First-principles data

Formula & Symmetry & System & Method & Remark & Result \\
\hline
monoclinic SnIn₂CdSb₄ & #8 & - & PBE & doubtful: it includes the strain energy of another functional's geometry & E_form -0.05 eV/atom \\
rhombohedral ZnGaInO₄ & #160 & biaxial ε∥ = +2.4%, (0001) plane & PBE & - & cell volume per atom 12.4 A^3/atom \\